DFT results

When one impact of a neutral 15 eV Ar atom on a-SiO₂ with F (reconstructed) (incident along the normal, aimed at a point 0.1 Å from the highest atom, which is F, on a line that passes 0.10 Å from F 0.8 Å above the top and 1.02 Å from Si 0.4 Å below the top, slab at 0 K) is calculated with r2SCAN molecular dynamics (remark: the total energy wasn't well conserved; one trajectory, not a mean; a learned potential made the glass), the greatest recoil energy of any of the slab's O atoms is 1.39 eV, the greatest recoil energy of any of the slab's Si atoms is 2.43 eV and the greatest recoil energy of any of the slab's F atoms is 7.05 eV.

We ran r2SCAN molecular dynamics on one impact of a neutral 25 eV He atom on clean m-HfO₂(1̄11) (normal incidence, impact line 0.80 Å from an O atom 1.2 Å below the top and 1.59 Å from a Hf atom 1.2 Å below the top, slab at 0 K) (remark: the total energy wasn't well conserved; one trajectory, not a mean) and found that its greatest recoil energy of any of the slab's O atoms is 3.18 eV and its greatest recoil energy of any of the slab's Hf atoms is 0.79 eV.